Calculated properties

DFT (r2SCAN) predicts that Ir1 Rb1 Te2 (space group P6_3/mmc) (in the CsIrTe2 lattice) has a total (electronic + ionic) dielectric constant of 13.4.